Ru(0001) (clean surface), surface Ru atom (bonded to H and 9 Ru, and to C of the adsorbate; level with the adsorbate-free surface's top heavy atom; one of 2 alike) beside intact adsorbed C2H4, coverage = 0.99/nm2 by r²SCAN ΔSCF on r²SCAN+rVV10 geometries => BE(Ru 3d5/2) relative to the Fermi edge with single-line experimental calibration 279.75 eV, Ru 3d5/2 BE shift from the substrate signal -0.25 eV, ΔBE_initial(Ru 3d5/2) vs. substrate peak -0.22 eV, final-state (screening) contribution to the Ru 3d5/2 binding energy shift from the substrate line -0.03 eV